compound & case & functional & distance between the Cu-Cu neighbours that the load stretches most (at the highest stress) [Å] & radius of the largest void, to the nearest nucleus (at the highest stress) [Å] & largest lateral slip between neighbouring atoms (at the highest stress) [Å] \\
\hline
Si substituting for Cu at the Σ5 (210)[001] symmetric tilt grain boundary in fcc Cu & one Si atom per 0.14 nm² of boundary, pulled along its normal at 0 K with the lateral lattice held, 30-site bicrystal 3.6 Å across at its narrowest with boundaries 12 Å apart, strain counted from the clean bicrystal's length & r²SCAN & 3.65 & 2.2 & 0.5 \\